Computed values

* hafnium(III) nitride (Fm-3m), Al_Hf at the (111) CTB with a cation twin plane: RPBE on r²SCAN geometries (remark: not checked against measurements) E<sub>seg</sub> at the site nearest the fault plane, negative for binding 1.371 eV, segregation energy at the lowest-energy site near the fault (negative = bound) -0.111 eV